Simulation summary

At the GGA-PBE level, V<sub>7</sub>Fe<sub>2</sub>Au<sub>2</sub>Ga (space group Pmmm) shows a net magnetic moment of 0.13 μB/atom.
At the r²SCAN level, NiPd<sub>3</sub> (space group Pm-3m) (remark: doubtful) shows a net magnetic moment of 0.53 μB/atom.
At the optB88-vdW level, Co3Ni4Ag (space group P2/m) (on the lattice of Co3Ni4Cu) shows a net magnetic moment of 0.88 μB/atom.
According to HSEsol, Sr2TiRuO6 (space group P4/mmm) (+3.6% biaxial strain in the (100) plane) has a net magnetic moment of 0.12 μB/atom.
At the GGA-PBEsol level, MgCo<sub>3</sub>O<sub>4</sub> (space group Pm) shows a net magnetic moment of 1.12 μB/atom.
According to HSE, FeAlNAs (space group P3m1) (remark: not the ground state) has a net magnetic moment of 1.11 μB/atom.
According to GGA-PBEsol, CoTiF<sub>6</sub> (space group Fm-3m) (biaxially strained by -4.5% in the (001) plane, cell otherwise fixed) (remark: not the ground state) has a net magnetic moment of 0.38 μB/atom.
At the r²SCAN level, Rb4Mg3MnF12 (space group R-3m) shows a net magnetic moment of 0.25 μB/atom.